compound  theory  band offset VBM(film) − VBM(substrate) [eV]  band offset CBM(film) − CBM(substrate) [eV]
HfZrO₄(101) [P1̄] [baddeleyite (-101)]/As₂Se₃(010) [P2₁/c] heterojunction  r2SCAN+rVV10 with HSE06 band edges  -2.36  1.04